Computed values

Calculations on tetragonal Ni2Pd3AuZn6 (#107) with SevenNet-0 (machine-learned potential) (remark: doubtful: it relaxed to a cell whose proportions differ from the given one's by over 8%) yield a formation energy per atom of -0.41 eV/atom.